Within MACE-MPA-0 (machine-learned potential), Co2Ga4IrNi(10-10) surface (No. 166) (5.9 Å thick film) is found to have a surface energy γ of 1.51 J/m2.

Within SevenNet-0 (machine-learned potential), MgTlY(10-10) surface (No. 189) (12.9 Å thick film) is found to have a surface energy γ of 0.81 J/m2.

Within rev-vdW-DF2, AlPd2Sc4(0001) surface (No. 166) (7.3 Å thick film) (remark: doubtful: it includes the strain energy of another functional's geometry) is found to have a surface energy γ of 1.08 J/m2.

As4CaMg5(11-20) surface (No. 164) (4.3 Å thick film) was studied in r2SCAN+D4, where its surface energy γ equals 0.86 J/m2.

Within HISS, MoSiTa(010) surface (No. 46) (6.0 Å thick film) (remark: doubtful: it includes the strain energy of another functional's geometry) is found to have a surface energy γ of 3.43 J/m2.

Within r²SCAN, AuInPd2Sn2(11-20) surface (No. 164) (6.8 Å thick film) is found to have a surface energy γ of 0.67 J/m2.

The (10-10) surface of ScPd2Sn (P63/mmc) (7.7 Å film) was studied in r²SCAN, where its surface energy γ equals 1.56 J/m2.

Within LDA, the (10-11) surface of GeSb2Te4 (R-3m) (11.0 Å film) (remark: doubtful: it includes the strain energy of another functional's geometry) is found to have a surface energy γ of 0.43 J/m2.

I2Na4O(100) surface (No. 139) (6.9 Å thick film) was studied in HSE06, where its surface energy γ equals 0.27 J/m2.

BrNaO2(010) surface (No. 14) (11.3 Å thick film) was studied in r2SCAN+SOC (remark: doubtful: it includes the strain energy of another functional's geometry), where its surface energy γ equals 0.18 J/m2.

Within HSE06, Al3Cu3Pt4(11-20) surface (No. 156) (6.2 Å thick film) (remark: doubtful: it includes the strain energy of another functional's geometry) is found to have a surface energy γ of 1.33 J/m2.

NiS2Te(11-20) surface (No. 166) (3.4 Å thick film) was studied in r²SCAN, where its surface energy γ equals 0.28 J/m2.

Be4CdTe5(100) surface (No. 119) (4.1 Å thick film) was studied in HSE06, where its surface energy γ equals 0.28 J/m2.

Al5RhRu4(110) surface (No. 123) (8.4 Å thick film) was studied in PBEsol, where its surface energy γ equals 2.48 J/m2.

ordered Rb0.5Na0.5PbAs(11-20) surface (No. 156) (8.5 Å thick film) was studied in HSE06, where its surface energy γ equals 0.37 J/m2.

Within r²SCAN, LaN2V(10-10) surface (No. 152) (6.4 Å thick film) (remark: doubtful: it includes the strain energy of another functional's geometry) is found to have a surface energy γ of 1.49 J/m2.

AsFe3(10-10) surface (No. 194) (8.7 Å thick film) was studied in PBEsol+SOC, where its surface energy γ equals 1.13 J/m2.

K2NaNbSe4(100) surface (No. 121) (12.0 Å thick film) was studied in PBEsol, where its surface energy γ equals 0.20 J/m2.

Within r²SCAN, Ga2InP3(100) surface (No. 5) (17.7 Å thick film) is found to have a surface energy γ of 0.82 J/m2.

AsCsH(010) surface (No. 12) (11.3 Å thick film) was studied in r2SCAN+D3(BJ)+SOC (remark: doubtful: it includes the strain energy of another functional's geometry), where its surface energy γ equals 0.42 J/m2.

IrOSc3(10-10) surface (No. 167) (7.0 Å thick film) was studied in r2SCAN+D3(BJ)-ATM (remark: doubtful: it includes the strain energy of another functional's geometry), where its surface energy γ equals 1.61 J/m2.

ordered GaP0.6As0.4(100) surface (No. 44) (3.9 Å thick film) was studied in r²SCAN, where its surface energy γ equals 0.65 J/m2.

Within r²SCAN, the (001) surface of TlO4Br (Pnma) (11.4 Å film) is found to have a surface energy γ of 0.12 J/m2.

Hg2ORb4(110) surface (No. 12) (12.3 Å thick film) was studied in r²SCAN, where its surface energy γ equals 0.15 J/m2.

Within rev-vdW-DF2, CsCl-type CdLu(110) surface (No. 221) (12.8 Å thick film) (remark: doubtful: it includes the strain energy of another functional's geometry) is found to have a surface energy γ of 1.21 J/m2.

Within MACE-MPA-0 (machine-learned potential), Ir3Ni(100) surface (No. 139) (7.5 Å thick film) is found to have a surface energy γ of 2.58 J/m2.

AlCuSSe(010) surface (No. 9) (7.6 Å thick film) was studied in PET-OMat-S (machine-learned potential), where its surface energy γ equals 0.42 J/m2.

Within PBEsol, D022 Al3Nb(100) surface (5.7 Å thick film) is found to have a surface energy γ of 2.20 J/m2.

AsBaMn2P(100) surface (No. 107) (5.7 Å thick film) was studied in optB88-vdW (remark: doubtful: it includes the strain energy of another functional's geometry), where its surface energy γ equals 1.44 J/m2.

The (100) surface of Al2MoO6 (P42/mnm) (4.5 Å film) was studied in r²SCAN, where its surface energy γ equals 1.18 J/m2.

Within PET-OMat-S (machine-learned potential), the (110) surface of CoNi2Zn (P4/mmm) (5.3 Å film) is found to have a surface energy γ of 2.03 J/m2.

Within r2SCAN+SOC, the (110) surface of AuInSb (F-43m) (11.8 Å film) (remark: doubtful: it includes the strain energy of another functional's geometry) is found to have a surface energy γ of 0.38 J/m2.